According to r2SCAN, Li29MgZnO(CN2)15(NH2) [Cm] has a calculated band-gap energy of 4.0 eV. According to DD-r2SCANH with spin-orbit coupling, Mg2SbN3 [C2/c] has a calculated band-gap energy of 3.0 eV. At the r2SCAN level, La6As2PF6 [P-31m] shows a calculated band-gap energy of 0.0 eV. At the HSE06 level, NbKTe2 [P31m] shows a calculated band-gap energy of 1.0 eV. According to DD-r2SCANH with spin-orbit coupling, Pa2BaO6 [C2/m] has a calculated band-gap energy of 5.0 eV. According to HSE06, BeBaO2 [Cmcm] has a calculated band-gap energy of 4.4 eV. According to r2SCAN, Sc2N [I4/m] has a calculated band-gap energy of 0.0 eV. At the r2SCAN level, La2O3 [C2/m] shows a calculated band-gap energy of 3.4 eV. Experimentally, La2O3 (P-3m1) has a band gap of 6.0 eV.